Calculated properties

Within rev-vdW-DF2, Ru(0001) with adsorbed O2 (remark: some starts fell apart, so it may be short-lived) is found to have a nearest surface Ru distance from adsorbate O of 2.14 Å and a d(O–O) in the adsorbate of 1.32 Å.